Simulation summary

Sr4SnBi (P4/mmm)
functional: r2SCAN meta-GGA
bulk modulus: 27 GPa

CoTe2 (Pa-3)
functional: r2SCAN meta-GGA
bulk modulus: 71 GPa

rhombohedral YAu4Zn2Al (R-3m, #166)
functional: r2SCAN meta-GGA
bulk modulus: 109 GPa

hexagonal TmCuSi (P63/mmc, #194)
functional: r2SCAN meta-GGA
bulk modulus: 106 GPa

monoclinic Ba7B4S13 (C2/c, #15)
functional: r2SCAN+rVV10
bulk modulus: 38 GPa

rhombohedral Mg4IrAu2 (R-3m, #166)
functional: r2SCAN meta-GGA
bulk modulus: 87 GPa

tetragonal BaAgGa3 (I4mm, #107)
functional: r2SCAN meta-GGA
bulk modulus: 54 GPa

orthorhombic La4Sb3O4 (Amm2, #38)
functional: r2SCAN meta-GGA
bulk modulus: 72 GPa

tetragonal ScZrRuIn (P4mm, #99)
functional: r2SCAN meta-GGA
bulk modulus: 116 GPa

tetragonal CuInSiSe4 (I-4, #82)
functional: r2SCAN+rVV10
bulk modulus: 42 GPa

cubic Ho6Mn23 (Fm-3m, #225)
functional: r2SCAN meta-GGA
bulk modulus: 69 GPa

tetragonal SrAu2Zn9 (I41/amd, #141)
functional: r2SCAN meta-GGA
bulk modulus: 90 GPa

Y2In3Si2 (C2/m)
functional: r2SCAN meta-GGA
bulk modulus: 72 GPa

CrB-type PrGa
functional: r2SCAN meta-GGA
bulk modulus: 56 GPa

Ca2NiAsO6 (P21/m)
functional: r2SCAN+U
bulk modulus: 155 GPa

orthorhombic LiCuVO4
functional: r2SCAN meta-GGA
bulk modulus: 103 GPa

monoclinic SrCo3(P2O7)2 (P21/c, #14)
functional: r2SCAN+U
bulk modulus: 98 GPa

Zr2Ir3Al9 (Cmcm)
functional: r2SCAN meta-GGA
bulk modulus: 160 GPa

CaNiAs (I41md)
functional: r2SCAN meta-GGA
bulk modulus: 86 GPa

rhombohedral Ba2PCl (R-3m, #166)
functional: r2SCAN+rVV10
bulk modulus: 32 GPa

orthorhombic La5Au2C2 (Pbam, #55)
functional: r2SCAN meta-GGA
bulk modulus: 50 GPa

tetragonal Cr2Pd9Te (P4/mmm, #123)
functional: r2SCAN meta-GGA
bulk modulus: 159 GPa

hexagonal Zr3Pd2In3 (P-62m, #189)
functional: r2SCAN meta-GGA
bulk modulus: 118 GPa

trigonal WMo3Te2Se4S2 (P3m1, #156)
functional: r2SCAN+rVV10
bulk modulus: 51 GPa